Calculated properties

1. the reaction acac* + O* → CH3C(O)CHC(CH2)O* + OH* on Ru(0001), acac: acetylacetonate: r²SCAN+rVV10//rev-vdW-DF2 (remark: the same calculation in rev-vdW-DF2 missed its lab check) activation barrier from the separately adsorbed reactants 1.30 eV
2. reaction CH₃OH* + I* → CH₃O* + HI* on the Mo(321) surface: RPBE//rev-vdW-DF2 activation barrier from the separately adsorbed reactants 1.08 eV
3. reaction Rh(EtCp)(CO)2* + O* → Rh(cyclo[C(CHCH3)CHCHCHCH])(CO)2* + OH* on Rh(111): optB88-vdW//rev-vdW-DF2 (remark: the same calculation in rev-vdW-DF2 missed its lab check; the barrier may be too low, as DFT didn't follow the whole path) activation barrier from the separately adsorbed reactants 0.96 eV
4. reaction Ir(MeCp)* + O* → Ir* + cyclo[C(CH3)(O)CHCHCHCH]* on Ir(211): optB88-vdW//rev-vdW-DF2 (remark: the same calculation in rev-vdW-DF2 missed its lab check; the saddle is only one stage's, and another may be higher; the barrier may be too low, as DFT didn't follow the whole path; DFT didn't follow the whole path) activation barrier from the separately adsorbed reactants 3.16 eV